DFT results

crystal; functional; remark; result
GaN–Ca0.6Y0.4O1.2 interface; r2SCAN with hybrid band edges; "a learned potential made the glass; this method failed a lab check: barrier for electrons"; electron barrier 1.012 eV
TiSb2 contact to GaAs(110); r2SCAN with HSE06 band edges; this method failed its lab check; "electron barrier 0.56 eV; hole barrier 0.67 eV"
TaSi2 contact to Si(110), with Li segregation; r2SCAN with HSE06 band edges; this method failed its lab check; "electron barrier 0.29 eV; hole barrier 0.83 eV"
4H-SiC–Sr0.7Al0.3O1.15 interface; r2SCAN with hybrid band edges; "a learned potential made the glass; this method failed a lab check: barrier for electrons"; electron barrier 0.294 eV
amorphous Lu0.9Zr0.1O1.55 on GaN; r2SCAN with hybrid band edges; "a learned potential made the glass; this method failed a lab check: barrier for electrons"; electron barrier 1.423 eV
Re on AlGaAs2(110); r2SCAN with HSE06 band edges; "this method failed a lab check: a barrier's change between two contacts on one III–V crystal; this method failed a lab check: a barrier's change between two nitrides or other such compounds on Si or Ge"; "electron barrier 0.61 eV; hole barrier 1.13 eV"
Ti(0001) on a polar orthorhombic hafnia-structured ZrO2(100) substrate; r2SCAN+rVV10 with HSE06 band edges; -; electron barrier 1.11 eV
rhombohedral MoB2(10-14) on anti-Ruddlesden-Popper Ca4P2O(101); r2SCAN+rVV10 with HSE06 band edges; this method failed a lab check: a barrier's change between two metals on one substrate; "electron barrier 0.93 eV; hole barrier 1.10 eV"
V3Si contact to O-terminated diamond(100); r2SCAN with HSE06 band edges; this method failed its lab check; "electron barrier 3.02 eV; hole barrier 2.28 eV"
Pd2Ge contact to AlGaN2(0001); r2SCAN with HSE06 band edges; this method failed its lab check; "electron barrier 1.98 eV; hole barrier 2.20 eV"
P4/mmm MnPt(001) on F-43m CdS(110); r2SCAN+rVV10 with HSE06 band edges; this method failed a lab check: a barrier's change between two metals on one substrate; "electron barrier -0.13 eV; hole barrier 2.24 eV"
orthorhombic CaTi2O4(001) on rhombohedral KNdTe2(10-14); r2SCAN+rVV10 with HSE06 band edges; "this method failed a lab check: a barrier's change between two metals on one substrate; 4f levels left out"; "electron barrier 0.21 eV; hole barrier 1.38 eV"
Re3B contact to 4H-SiC(0001); r2SCAN with HSE06 band edges; this method failed its lab check; "electron barrier 1.15 eV; hole barrier 1.98 eV"
Y3Si5 contact to ZnTe(001); r2SCAN with HSE06 band edges; "this method failed a lab check: a barrier's change between two contacts on one III–V crystal; this method failed a lab check: a barrier's change between two nitrides or other such compounds on Si or Ge"; "electron barrier 0.76 eV; hole barrier 1.20 eV"
ScIr2 contact to H-terminated diamond(100); r2SCAN with HSE06 band edges; this method failed its lab check; "electron barrier 4.19 eV; hole barrier 1.11 eV"
R-3m PdCoO2(0001) on R-3 NiTiO3(0001); r2SCAN+rVV10 with HSE06 band edges; this method failed a lab check: a barrier's change between two metals on one substrate; "electron barrier 1.15 eV; hole barrier 3.01 eV"
tetragonal Ti5Se4(100) on cubic RuSi(110); r2SCAN+rVV10 with HSE06 band edges; this method failed a lab check: a barrier's change between two metals on one substrate; "electron barrier 0.43 eV; hole barrier 0.27 eV"
ScNiSi on GaN(000-1); r2SCAN with HSE06 band edges; this method failed its lab check; "electron barrier 0.74 eV; hole barrier 2.41 eV"
Os(0001) on Al2O3(11−20) (corundum structure); r2SCAN+rVV10 with HSE06 band edges; -; electron barrier 3.77 eV
NbC(100)/PdS2 monolayer junction; r2SCAN+rVV10 with HSE06 band edges; this method failed a lab check: a barrier's change between two contacts, against spectra; "electron barrier 0.612 eV; hole barrier 1.625 eV"
YGa contact to BAs(110); r2SCAN with HSE06 band edges; this method failed its lab check; "electron barrier 1.62 eV; hole barrier 0.14 eV"
Pd2Ga contact to GaN(000-1); r2SCAN with HSE06 band edges; this method failed its lab check; "electron barrier 1.90 eV; hole barrier 1.26 eV"
hexagonal Cd(0001) on tetragonal AgAlS2(110); r2SCAN+rVV10 with HSE06 band edges; this method failed a lab check: a barrier's change between two metals on one substrate; "electron barrier 1.28 eV; hole barrier 1.92 eV"
CuPd(110) on a LaAlO3(11−20) substrate; r2SCAN+rVV10 with HSE06 band edges; -; electron barrier 1.93 eV
cubic TiC(100) on cubic ScAuSn(100); r2SCAN+rVV10 with HSE06 band edges; this method failed a lab check: a barrier's change between two metals on one substrate; "electron barrier 0.36 eV; hole barrier -0.21 eV"
LaH2 contact to diamond(111); r2SCAN with HSE06 band edges; this method failed its lab check; "electron barrier 4.23 eV; hole barrier 1.07 eV"
Sc(0001)/WSi2N4 monolayer junction; r2SCAN+rVV10 with HSE06 band edges; this method failed a lab check: a barrier's change between two contacts, against spectra; "electron barrier 0.008 eV; hole barrier 2.686 eV"
Cd(0001)/ZrS2 monolayer junction; r2SCAN+rVV10 with HSE06 band edges; this method failed a lab check: a barrier's change between two contacts, against spectra; "electron barrier 0.281 eV; hole barrier 1.705 eV"
Cmce CoGe2(110) on I-42d ZnSiAs2(101); r2SCAN+rVV10 with HSE06 band edges; this method failed a lab check: a barrier's change between two metals on one substrate; "electron barrier 1.13 eV; hole barrier 0.56 eV"
Mo(110) on a ZrSiO4(101) substrate; r2SCAN+rVV10 with HSE06 band edges; -; electron barrier 2.23 eV
TiSi on Si(001), with segregated H; r2SCAN with HSE06 band edges; this method failed its lab check; "electron barrier 0.47 eV; hole barrier 0.65 eV"
orthorhombic PtGe2(110) on cubic Cu3VS4(110); r2SCAN+rVV10 with HSE06 band edges; this method failed a lab check: a barrier's change between two metals on one substrate; "electron barrier 0.85 eV; hole barrier 1.16 eV"